Computed values

Crystal  Space group  System  Functional  Remark  Result
ZrC  Fm-3m  Zn migration by the vacancy mechanism, on C's site, paired with a vacancy of C  optB86b-vdW on r2SCAN geometries  not checked against measurements; activation energies built on it missed their lab check  migration energy for three-dimensional diffusion 3.28 eV; highest saddle-point energy for solute jumps, relative to the most stable solute–vacancy pair 1.88 eV
NbB2  P6/mmm  Re diffusion via vacancies, on the Nb sublattice, in a pair with one Nb vacancy  RPBE on r2SCAN geometries  not checked against measurements; activation energies built on it missed their lab check  activation energy for migration within the (001) plane 4.94 eV; upper bound on the migration barrier for three-dimensional diffusion 7.54 eV; highest saddle-point energy for solute jumps, relative to the most stable solute–vacancy pair 4.11 eV
Hf  P63/mmc  Au diffusion via vacancies, on the Hf sublattice, in a pair with one Hf vacancy  RPBE on r2SCAN geometries  not checked against measurements  activation energy for migration within the (001) plane 0.74 eV; upper bound on the migration barrier for three-dimensional diffusion 0.87 eV; highest saddle-point energy for solute jumps, relative to the most stable solute–vacancy pair 0.68 eV; solute–vacancy binding energy (positive = attractive) 0.12 eV
Mo3Si  Pm-3n  Cr diffusion via vacancies, on the Mo sublattice, in a pair with one Mo vacancy  RPBE on r2SCAN geometries  not checked against measurements; activation energies built on it missed their lab check  migration energy for three-dimensional diffusion 2.43 eV; highest saddle-point energy for solute jumps, relative to the most stable solute–vacancy pair 2.43 eV
rutile GeO2  P42/mnm  Hf migration by the vacancy mechanism, path: the lowest for long-range travel along one line, on Ge's site, paired with a vacancy of Ge, charge -4  DFT-PBEsol  not checked against measurements  E_m 3.08 eV
RuTi  Pm-3m  Be diffusion via vacancies, on the Ti sublattice, in a pair with one Ti vacancy  PBEsol on r2SCAN geometries  not checked against measurements; an upper bound; activation energies built on it missed their lab check  migration energy for three-dimensional diffusion 2.75 eV; highest saddle-point energy for solute jumps, relative to the most stable solute–vacancy pair 1.42 eV
IrO2  P42/mnm  Na diffusion via vacancies, on the Ir sublattice, in a pair with one Ir vacancy  PBEsol on r2SCAN geometries  not checked against measurements; a structure wasn't relaxed in its final electronic state; a saddle isn't fully relaxed; activation energies built on it missed their lab check  activation energy for migration in the [1-10] direction 3.94 eV; upper estimate of the hopping barrier for two-dimensional migration within the (1-10) plane 4.34 eV; upper bound on the migration barrier for three-dimensional diffusion 4.82 eV; highest saddle-point energy for solute jumps, relative to the most stable solute–vacancy pair 1.49 eV
diffusion of the Cu vacancy along the coincidence interface of Al-terminated θ-CuAl2(001) with Ti(0001)  -  commensurate 3:15 supercell, rotated 15°, with Ti strained 0.1%/-3.6%  DFT (r2SCAN)  this method missed its lab check; an idealized interface; metastable, as the host can rebuild around the defect; the host has moments that may be an artifact; not relaxed in its magnetic state; the interface was relaxed in a higher electronic state  energy barrier to migration along [010] 1.76 eV; energy barrier to migration along [-100] 1.76 eV; lowest-direction migration energy relative to bulk 0.92 eV; migration barrier in the easiest direction minus the bulk's, plus the segregation energy 0.47 eV
NbC  Fm-3m  Li migration by the interstitial mechanism  DFT (r2SCAN)  not checked against measurements  migration energy for three-dimensional diffusion 1.65 eV; solution energy at the highest saddle point, relative to bulk Li 5.44 eV
TaN  P-62m  Al_i migration  RPBE on r2SCAN geometries  not checked against measurements; a lower path may be missing  activation energy for migration in the [001] direction 1.85 eV; migration energy for three-dimensional diffusion 2.06 eV
Ir  Fm-3m  Cd diffusion via vacancies, on the Ir sublattice, in a pair with one Ir vacancy  optB86b-vdW on r2SCAN geometries  not checked against measurements  migration energy for three-dimensional diffusion 2.51 eV; highest saddle-point energy for solute jumps, relative to the most stable solute–vacancy pair 0.83 eV; solute–vacancy binding energy (positive = attractive) 0.25 eV
Nb4N3  I4/mmm  Ti migration by the vacancy mechanism, on Nb's site, paired with a vacancy of Nb  optB86b-vdW on r2SCAN geometries  not checked against measurements; activation energies built on it missed their lab check  activation energy for migration within the (001) plane 3.53 eV; upper bound on the migration barrier for three-dimensional diffusion 4.18 eV; highest saddle-point energy for solute jumps, relative to the most stable solute–vacancy pair 3.53 eV